## monoclinic HfO2, W at an interstitial site, charge +1, spin 1/2, about C1 symmetry, nucleus: Hf with 7 O at 2.04 to 2.26 Å, 4.94 Å from the atom with the most spin
HSE06 results
remark: hardly checked against measurements for such a metal; the isotropic part lacks core polarization
principal ¹⁷⁷Hf hyperfine value (smallest in size): 17.0 MHz
principal ¹⁷⁷Hf hyperfine value (middle in size): 17.2 MHz
principal ¹⁷⁷Hf hyperfine value (largest in size): 20.1 MHz

## HfZrO4 (Pc), Ga on Hf's site, polar orthorhombic phase, Hf and Zr in alternate (001) planes, charge 0, spin 1/2, about C1 symmetry, nucleus: Hf with 7 O at 2.03 to 2.28 Å, 3.77 Å from the atom with the most spin
HSE06 results
remark: a lower, rearranged state exists; the isotropic part lacks core polarization
principal ¹⁷⁷Hf hyperfine value (smallest in size): -2.68 MHz
principal ¹⁷⁷Hf hyperfine value (middle in size): -2.88 MHz
principal ¹⁷⁷Hf hyperfine value (largest in size): -2.94 MHz